1. In$_2$FeSc$_6$ [P-62m]: r²SCAN Fe atomic magnetic moment μ(Fe) -2.24 μ_B, In atomic magnetic moment μ(In) -0.04 μ_B
2. Y3Sc2Mg [P4/mmm]: r²SCAN Sc atomic magnetic moment μ(Sc) 0.03 μ_B, Mg atomic magnetic moment μ(Mg) -0.03 μ_B
3. K3ScCr2Se6 [C2/m]: r²SCAN Cr atomic magnetic moment μ(Cr) 2.99 μ_B
4. Pu$_4$NpO$_{10}$ [I4/m]: r²SCAN Np atomic magnetic moment μ(Np) 2.63 μ_B, Pu atomic magnetic moment μ(Pu) 3.67 μ_B
5. AmNaP$_2$S$_6$ [P-1]: r²SCAN Am atomic magnetic moment μ(Am) 5.89 μ_B
6. Sn$_2$Y$_2$La$_2$O [I4/mmm]: r²SCAN La atomic magnetic moment μ(La) 0.22 μ_B, Y atomic magnetic moment μ(Y) 0.07 μ_B, Sn atomic magnetic moment μ(Sn) -0.04 μ_B
7. PtRhCo$_2$ [P4/mmm]: r²SCAN Co atomic magnetic moment μ(Co) 2.22 μ_B, Rh atomic magnetic moment μ(Rh) 0.95 μ_B, Pt atomic magnetic moment μ(Pt) 0.34 μ_B
8. VSrLiF$_6$ [P312]: r²SCAN+U V atomic magnetic moment μ(V) 1.54 μ_B
9. In$_2$Y$_6$C [Fm-3m]: r²SCAN Y atomic magnetic moment μ(Y) 0.06 μ_B, C atomic magnetic moment μ(C) -0.06 μ_B
10. Ca2YAg [P4mm]: r²SCAN Y atomic magnetic moment μ(Y) 0.10 μ_B
11. Fe$_2$CaCsCl$_8$ [C2/m]: r²SCAN+U+rVV10 Fe atomic magnetic moment μ(Fe) 3.72 μ_B
12. VMnRbI$_6$ [C2]: r²SCAN+U+rVV10 Mn atomic magnetic moment μ(Mn) 4.61 μ_B, V atomic magnetic moment μ(V) 2.02 μ_B